DFT results

Crystal  Space group  Case  Method  Remark  Result
H2 adsorbed on Ru(0001) precovered with 1.9 dmbd per nm²  -  1.59 nm² cell, dmbd: 2,3-dimethylbutadiene  rev-vdW-DF2  an adsorbed state may be short-lived  d(H_ads–Ru_surf), shortest 1.70 angstrom; intra-adsorbate H–H bond length 0.98 angstrom
amorphous In-Ga-Zn oxide (In:Ga:Zn = 1:4:1)  -  In atom (neighbours O at 2.15, 2.16, 2.17, 2.23, 2.26 and 2.34 Å; nearest metal Ga at 3.10 Å; 4.9 Å from the defect) at an O vacancy holding one H (charge 0; as H on metal; the missing O was bonded to 2 Ga and 1 Zn; nearest metals Ga at 1.7 Å, Ga at 2.0 Å, Zn at 2.2 Å, Ga at 3.3 Å and Ga at 3.3 Å)  LAK on r2SCAN geometries  a learned potential made the glass; it may ionize in a larger cell; this form is never the stable one in HSE06  s-projected atomic spin population (PAW sphere) 0.009 electrons; p component of the local spin magnetization in the PAW sphere 0.002 electrons; d-projected spin population within the atomic PAW sphere 0.000 electrons
Rh(EtCp)(CO)2 adsorbed on Rh(111)  -  -  rev-vdW-DF2  -  ΔE_ZPE upon adsorption -0.02 eV; net QTAIM charge on the adsorbate -0.06 e; ΔΦ_ads at an area of 1.57 nm² per adsorbate -0.77 eV; largest harmonic frequency of the adsorbed species 3151 cm-1
neutral N atom interacting with a neutral Cd atom in vacuum  -  lowest electronic state found, classical scattering, repulsive part of the potential, vs. center-of-mass energy  scalar-relativistic ωB97M-V  not checked against measurements  momentum-transfer cross section at 100 eV 2.74 Å²; momentum-transfer cross section at 300 eV 1.59 Å²; momentum-transfer cross section at 1000 eV 0.799 Å²; momentum-transfer cross section at 3000 eV 0.357 Å²
Mo native oxide, modeled as a-MoO3 with 4.1 OH/nm²  -  reaction aniline → NHPh* + H* (by N-H scission), 1.46 nm² periodic slab model  optB88-vdW//r2SCAN+rVV10  r2SCAN+rVV10 missed its lab check on barriers; a spin crossing wasn't calculated; its electronic state is in doubt; one patch of a glass that a learned potential made; the path was followed in a higher electronic state  E_TS relative to the separated reactants 0.26 eV
gaseous Ti(vinyl)4  -  name: tetravinyltitanium  ωB97X-D3(BJ)  -  charge on the Ti atom from Hirshfeld population analysis (HPA) 0.48 e; least positive Hirshfeld charge on one vinyl ligand -0.17 e; most positive Hirshfeld charge on one vinyl ligand -0.11 e
2-atom nickel cluster on the (0001) surface of titanium  -  putative global minimum, unreacted with the surface  DFT (PBEsol)  the same calculation in r2SCAN+rVV10 missed its lab check; the program warned about an electronic state; the slab's magnetism may be an artefact  energy released per atom when isolated adatoms aggregate into the cluster (positive if exothermic) 0.05 eV; detachment energy of one atom to an isolated adatom 0.11 eV; formation energy per atom relative to the bulk metal -0.20 eV; cohesive energy per atom of the adsorbed cluster, including its bonding to the surface, vs. free atoms (positive = bound) 5.66 eV
RuAl  Pm-3m, No. 221  under [111] uniaxial compressive stress  DFT (r2SCAN)  -  minimum Christoffel stiffness over all directions and polarizations (8% strain in compression) 81.6 GPa; minimum Christoffel stiffness over all directions and polarizations (10% strain in compression) 69.7 GPa